{"formula": "reaction CO* → C* + O* on Si-terminated C54-TiSi2(111)", "xc": "harmonic transition-state theory on optB88-vdW//rev-vdW-DF2", "remark": "the same calculation in rev-vdW-DF2 missed its lab check on barriers; the surface itself rearranges; a much lower path may exist; only an estimate, as no saddle converged", "lg(k_fwd/s⁻¹) at 200 °C": 2.1, "lg(k_fwd/s⁻¹) at 300 °C": 3.8, "lg(k_fwd/s⁻¹) at 400 °C": 5.0, "log10 of the backward rate constant in site⁻¹ s⁻¹ at 300 °C and unit coverages": -4.7, "log₁₀ of the surface reaction probability per collision from the gas phase at 300 °C": -1.2}
{"formula": "reaction Sc(Me-amd)3* → Sc(CH3NC(CH3)NCH2)(Me-amd)2* + H* on Al/Sc-terminated Al3Sc(111)", "case": "Me-amd: N,N'-dimethylacetamidinate", "xc": "harmonic transition-state theory on rev-vdW-DF2", "remark": "this method missed its lab check on barriers", "lg(k_fwd/s⁻¹) at 200 °C": 5.3, "lg(k_fwd/s⁻¹) at 300 °C": 6.7, "lg(k_fwd/s⁻¹) at 400 °C": 7.7, "log10 of the backward rate constant in site⁻¹ s⁻¹ at 300 °C and unit coverages": 4.2, "log₁₀ of the surface reaction probability per collision from the gas phase at 300 °C": 0.0}
{"formula": "dissociation of adsorbed AlH(CH₃)₂F into adsorbed AlH(CH₃)₂ and F on the Al/Ir-terminated IrAl(110) surface", "xc": "harmonic transition-state theory on rev-vdW-DF2", "remark": "this method missed its lab check on barriers; a bond is so stretched that an adsorbate may be little more than its pieces", "lg(k_fwd/s⁻¹) at 200 °C": 2.0, "lg(k_fwd/s⁻¹) at 300 °C": 4.1, "lg(k_fwd/s⁻¹) at 400 °C": 5.6, "log10 of the backward rate constant in site⁻¹ s⁻¹ at 300 °C and unit coverages": 10.2}
{"formula": "reaction Ti(N(CH3)2)2(C2H5)Cl* → Ti(N(CH3)2)2(C2H4)Cl* + H* on Al-terminated Al3Ti(110)", "xc": "harmonic transition-state theory on RPBE//rev-vdW-DF2", "remark": "further bonds break past the saddle", "lg(k_fwd/s⁻¹) at 200 °C": 8.0, "lg(k_fwd/s⁻¹) at 300 °C": 8.8, "lg(k_fwd/s⁻¹) at 400 °C": 9.4, "log10 of the backward rate constant in site⁻¹ s⁻¹ at 300 °C and unit coverages": 12.5}
{"formula": "loss of one H atom from adsorbed CNH₂ to the surface, forming CNH* and H*, on Si-terminated TaSi₂(101̄2)", "xc": "harmonic transition-state theory on r2SCAN+rVV10//rev-vdW-DF2", "remark": "the same calculation in rev-vdW-DF2 missed its lab check on barriers; the surface itself rearranges", "lg(k_fwd/s⁻¹) at 200 °C": 4.1, "lg(k_fwd/s⁻¹) at 300 °C": 5.8, "lg(k_fwd/s⁻¹) at 400 °C": 6.9, "log10 of the backward rate constant in site⁻¹ s⁻¹ at 300 °C and unit coverages": 2.5}
{"formula": "the reaction CH3O* → HCHO* + H* on Ru(0001)", "xc": "harmonic transition-state theory on rev-vdW-DF2", "remark": "this method missed its lab check on barriers", "lg(k_fwd/s⁻¹) at 200 °C": 6.7, "lg(k_fwd/s⁻¹) at 300 °C": 7.7, "lg(k_fwd/s⁻¹) at 400 °C": 8.5, "log10 of the backward rate constant in site⁻¹ s⁻¹ at 300 °C and unit coverages": 6.9}
{"formula": "decomposition of surface-bound IrCl₂ to surface-bound IrCl and chlorine adatom on Ir(111)", "xc": "harmonic transition-state theory on RPBE//rev-vdW-DF2", "remark": "a bond is so stretched that an adsorbate may be little more than its pieces", "lg(k_fwd/s⁻¹) at 200 °C": 10.9, "lg(k_fwd/s⁻¹) at 300 °C": 11.2, "lg(k_fwd/s⁻¹) at 400 °C": 11.4}
{"formula": "the reaction Ni(acac)* → Ni(CH3C(O)CHC(CH2)O)* + H* on Ni/Si-terminated NiSi(010) (axes b < a < c)", "case": "acac: acetylacetonate", "xc": "harmonic transition-state theory on optB88-vdW//rev-vdW-DF2", "remark": "the same calculation in rev-vdW-DF2 missed its lab check on barriers", "lg(k_fwd/s⁻¹) at 200 °C": 5.8, "lg(k_fwd/s⁻¹) at 300 °C": 7.2, "lg(k_fwd/s⁻¹) at 400 °C": 8.2, "log10 of the backward rate constant in site⁻¹ s⁻¹ at 300 °C and unit coverages": 2.2}